- Tl3In3SnI8 in R-3m, 119Sn Mössbauer spectrum: r2SCAN+rVV10 Sn IS vs. CaSnO₃ or SnO₂ 4.07 mm/s, Sn quadrupole splitting 0.00 mm/s, Sn-site Vzz 0.055 ×10²¹ V/m², EFG asymmetry parameter η at the Sn site 0.00
- AgIn₄SnSe₈ in R3m, Sn-119 Moessbauer spectrometry: r2SCAN+rVV10 Sn IS vs. CaSnO₃ or SnO₂ 2.44 mm/s, Sn quadrupole splitting 0.12 mm/s, Sn-site Vzz -1.48 ×10²¹ V/m², EFG asymmetry parameter η at the Sn site 0.00